Simulation summary

With r2SCAN, we obtain for Ti2Ru3RhAl2 (P4/mmm) a ρ(300 K) of 8.9 μΩ-cm. Calculations on SrIrGe2 (R-3m) with PBEsol yield a ρ(300 K) of 71.0 μΩ-cm. Calculations on BaCuSi2 (R-3m) with r2SCAN yield a ρ(300 K) of 35.5 μΩ-cm. With r2SCAN, we obtain for Mo (Im-3m) a ρ(300 K) of 5.4 μΩ-cm. Experiment gives Mo (Im-3m) a resistivity of 5.2 μΩ cm (293 K). Calculations on TiGeSi (Cmmm) (on the lattice of WGeSi) with r2SCAN yield a ρ(300 K) of 27.1 μΩ-cm. With PBEsol, we obtain for ZrAuAl2 (P4/mmm) a ρ(300 K) of 15.3 μΩ-cm. Calculations on NiPdIn4 (P4/mmm) with r2SCAN yield a ρ(300 K) of 6.3 μΩ-cm. Calculations on Mg6Al2N (Fm-3m) (with the lattice vectors of Mg6Ga2N) with PBEsol yield a ρ(300 K) of 11.7 μΩ-cm. With PBEsol, we obtain for TiNbMo6 (P4/mmm) a ρ(300 K) of 6.0 μΩ-cm. Calculations on Ti5WC3 (P3m1) with PBEsol yield a ρ(300 K) of 45.0 μΩ-cm. With PBEsol, we obtain for HfZr2TiN2 (Pm) a ρ(300 K) of 27.9 μΩ-cm. With PBEsol, we obtain for HfTa3CN3 (P3m1) a ρ(300 K) of 37.3 μΩ-cm. Calculations on LaAu5 (F-43m) with r2SCAN yield a ρ(300 K) of 72.9 μΩ-cm. Calculations on FeB-type TiSi ((001)-plane biaxial strain: -0.5%) with r2SCAN yield a ρ(300 K) of 20.2 μΩ-cm. In experiments on unstrained TiSi (orthorhombic, Pnma), the resistivity is 63 μΩ cm. Calculations on IrAl2 (P-62m) with PBEsol yield a ρ(300 K) of 10.3 μΩ-cm. With r2SCAN, we obtain for TaAl (Cmmm) a ρ(300 K) of 9.4 μΩ-cm. Experiment gives TaAl (phase not stated) a resistivity of 27 μΩ cm. With PBEsol, we obtain for ScSb (P63/mmc) (P = 1 GPa) a ρ(300 K) of 17.2 μΩ-cm. With r2SCAN, we obtain for tetragonal MoGe2 (remark: doubtful) a ρ(300 K) of 27.4 μΩ-cm. In experiments on MoGe2 (phase not stated), the resistivity is 153 μΩ cm. Calculations on MgAgInGa (Cm) with PBEsol yield a ρ(300 K) of 12.8 μΩ-cm. With r2SCAN, we obtain for VTa (P4/nmm) (remark: doubtful) a ρ(300 K) of 37.4 μΩ-cm. With r2SCAN, we obtain for V4WRu (P4/mmm) a ρ(300 K) of 8.7 μΩ-cm. Calculations on Au2AgZn4 (R-3m) (with the lattice vectors of Au2CuZn4) with PBEsol yield a ρ(300 K) of 7.3 μΩ-cm. Calculations on MoNb2N3 (P63/mmc) with r2SCAN yield a ρ(300 K) of 50.3 μΩ-cm. With PBEsol, we obtain for Mg6Ir2Rh (P-3m1) a ρ(300 K) of 9.8 μΩ-cm. Calculations on cubic perovskite BaNbO3 (Pm-3m) with r2SCAN yield a ρ(300 K) of 10.4 μΩ-cm. Calculations on TiRuRhIn (F-43m) with r2SCAN (remark: doubtful) yield a ρ(300 K) of 20.0 μΩ-cm. Calculations on SrIrGe3 (I4mm) with PBEsol yield a ρ(300 K) of 25.3 μΩ-cm. With r2SCAN, we obtain for Zr3Al (Pmmn) (with the lattice vectors of Zr3Sn) a ρ(300 K) of 119.5 μΩ-cm. Experiment gives unstrained Zr3Al (Pm-3m) a resistivity of 93 μΩ cm (293 K). With PBEsol, we obtain for W2TaAl (P42/mmc) a ρ(300 K) of 53.0 μΩ-cm. Calculations on ScTi4Cu (P4/mmm) with PBEsol yield a ρ(300 K) of 72.9 μΩ-cm. With PBEsol, we obtain for Ta2V2CN (P3m1) (with the lattice vectors of Ta2Nb2CN) a ρ(300 K) of 34.9 μΩ-cm. Calculations on ScHf2N3 (P-3m1) with PBEsol yield a ρ(300 K) of 12.0 μΩ-cm.